{"formula": "La3YCu2", "sg": "Pmc2_1, no. 26", "xc": "DFT (r2SCAN)", "L* value": 84, "color coordinate a*": -3, "CIELAB yellow-blue coordinate b*": 6, "CIELAB chroma C*": 7}
{"formula": "CaNiAuSi2", "sg": "I-4m2, no. 119", "xc": "DFT (r2SCAN)", "L* value": 69, "color coordinate a*": 4, "CIELAB yellow-blue coordinate b*": -3, "CIELAB chroma C*": 6}
{"formula": "Ti2Mn2CoIrGe2", "sg": "P-4m2, no. 115", "xc": "DFT (r2SCAN)", "L* value": 80, "color coordinate a*": -1, "CIELAB yellow-blue coordinate b*": -2, "CIELAB chroma C*": 2}
{"formula": "YMgNi2In4", "sg": "Amm2", "xc": "DFT (r2SCAN)", "L* value": 79, "color coordinate a*": -1, "CIELAB yellow-blue coordinate b*": 0.00, "CIELAB chroma C*": 1}
{"formula": "Ba2RhZrO6", "sg": "Fm-3m", "xc": "DFT (r2SCAN)", "L* value": 47, "color coordinate a*": 5, "CIELAB yellow-blue coordinate b*": -1, "CIELAB chroma C*": 5}
{"formula": "NdCuAl", "sg": "P-62m, no. 189", "xc": "DFT (r2SCAN)", "L* value": 79, "color coordinate a*": -1, "CIELAB yellow-blue coordinate b*": 2, "CIELAB chroma C*": 2}
{"formula": "Y2PdPt3In2", "sg": "P3m1", "xc": "DFT (r2SCAN)", "L* value": 75, "color coordinate a*": 2, "CIELAB yellow-blue coordinate b*": 5, "CIELAB chroma C*": 5}
{"formula": "Ba2NiZn6", "sg": "P-3m1", "xc": "DFT (r2SCAN)", "L* value": 80, "color coordinate a*": 3, "CIELAB yellow-blue coordinate b*": 1, "CIELAB chroma C*": 3}
{"formula": "ordered CaGa3.5Al0.5", "sg": "P-4m2, no. 115", "xc": "DFT (r2SCAN)", "L* value": 82, "color coordinate a*": 1, "CIELAB yellow-blue coordinate b*": -3, "CIELAB chroma C*": 3}
{"formula": "Fe5Ni", "sg": "P4/mmm, no. 123", "xc": "DFT (r2SCAN)", "L* value": 80, "color coordinate a*": 1, "CIELAB yellow-blue coordinate b*": 1, "CIELAB chroma C*": 1}
{"formula": "ordered Zr0.5Ti1.5Mn", "sg": "P4/mmm, no. 123", "xc": "DFT (r2SCAN)", "L* value": 78, "color coordinate a*": 0.00, "CIELAB yellow-blue coordinate b*": 0.00, "CIELAB chroma C*": 1}
{"formula": "ScNi5Sb", "sg": "P4/mmm", "xc": "DFT (r2SCAN)", "L* value": 83, "color coordinate a*": 2, "CIELAB yellow-blue coordinate b*": 5, "CIELAB chroma C*": 5}
{"formula": "LaYCu10", "sg": "Pmmm, no. 47", "xc": "DFT (r2SCAN)", "L* value": 79, "color coordinate a*": 4, "CIELAB yellow-blue coordinate b*": 7, "CIELAB chroma C*": 8}
{"formula": "Ti4SbAsN2", "sg": "P-6m2, no. 187", "xc": "DFT (r2SCAN)", "L* value": 78, "color coordinate a*": 1, "CIELAB yellow-blue coordinate b*": 4, "CIELAB chroma C*": 4}
{"formula": "Ca2Pt3Ga4Sn", "sg": "P-4m2", "xc": "DFT (r2SCAN)", "L* value": 81, "color coordinate a*": -2, "CIELAB yellow-blue coordinate b*": 6, "CIELAB chroma C*": 7}
{"formula": "Mg2Rh5CuSi2", "sg": "P4/mbm", "xc": "DFT (r2SCAN)", "L* value": 76, "color coordinate a*": 1, "CIELAB yellow-blue coordinate b*": 4, "CIELAB chroma C*": 4}
{"formula": "CaY2Ag", "sg": "P4mm, no. 99", "xc": "DFT (r2SCAN)", "L* value": 78, "color coordinate a*": -2, "CIELAB yellow-blue coordinate b*": 2, "CIELAB chroma C*": 3}
{"formula": "ScRuGa3", "sg": "Pm-3m, no. 221", "xc": "DFT (r2SCAN)", "L* value": 79, "color coordinate a*": -2, "CIELAB yellow-blue coordinate b*": 6, "CIELAB chroma C*": 6}
{"formula": "LaRu2PN", "sg": "Cmcm", "xc": "DFT (r2SCAN)", "L* value": 78, "color coordinate a*": 0.00, "CIELAB yellow-blue coordinate b*": 6, "CIELAB chroma C*": 6}
{"formula": "SmCo3B2", "sg": "P6/mmm, no. 191", "xc": "DFT (r2SCAN)", "L* value": 78, "color coordinate a*": -2, "CIELAB yellow-blue coordinate b*": 6, "CIELAB chroma C*": 7}
{"formula": "MgPt5As", "sg": "P4/mmm", "xc": "DFT (r2SCAN)", "L* value": 85, "color coordinate a*": -1, "CIELAB yellow-blue coordinate b*": 1, "CIELAB chroma C*": 1}
{"formula": "Ba2AgSe3", "sg": "Cmcm, no. 63", "xc": "r2SCAN+rVV10", "L* value": 40, "color coordinate a*": -2, "CIELAB yellow-blue coordinate b*": -15, "CIELAB chroma C*": 15}
{"formula": "Rh2AuGa", "sg": "P4/mmm", "xc": "DFT (r2SCAN)", "L* value": 80, "color coordinate a*": -1, "CIELAB yellow-blue coordinate b*": -1, "CIELAB chroma C*": 1}
{"formula": "Cu10Al3", "sg": "P6_3/m, no. 176", "xc": "DFT (r2SCAN)", "L* value": 88, "color coordinate a*": 2, "CIELAB yellow-blue coordinate b*": 23, "CIELAB chroma C*": 23}